First-principles data

r²SCAN gives the (110) face of thiospinel CuFeCr₄S₈ (top layer a half layer of Cr₂S₄, then CuFeCr₂S₄) a Cr magnetic moment (topmost sites, within atomic spheres) of 2.60 μB and a Fe magnetic moment (topmost sites, within atomic spheres) of 3.52 μB.
r²SCAN with HSE06 band edges gives the Hf vacancy in CaHfTi₂O₇ [#2] (crystallographic site 2i, (x, y, z) = (0.25, 1.0, 0.48)) a ZPL energy for electron capture by the 0 charge state of 2.37 eV, an E_rel (e⁻ capture at q = 0) of 1.27 eV, an average phonon energy ⟨ħω⟩ for electron trapping at a defect of charge 0 of 92 meV, a Huang–Rhys factor S (lower bound, electron capture, q = 0) of 13.8, a classical ΔE_b for nonradiative electron capture at charge 0 of 0.24 eV and a peak photon energy emitted if electron capture by the 0 charge state is radiative of 1.10 eV.
r²SCAN+rVV10 predicts that ZrSnO₃ [#148] has a calculated bandgap in the monolayer limit of 3.45 eV, a calculated E_g,dir (monolayer) of 3.73 eV and a calculated monolayer bandgap with SOC of 3.43 eV.
r²SCAN with HSE06 band edges gives Cl on the O site in ε-bismuth oxide (Wyckoff position 8e at (0.13, 0.06, 0.83)) a zero-phonon line energy E_ZPL for capture of a hole by the defect with charge 0 of 2.45 eV, a reorganization energy for hole capture by the q = 0 defect of 0.79 eV, an avg. phonon energy (h⁺ capture at q = 0) of 39 meV, a lower bound on the HR factor for hole capture at charge 0 of 20.5, a classical hole capture barrier (q = 0) of 0.87 eV and an E_em (radiative h⁺ capture, initial charge 0) of 1.66 eV.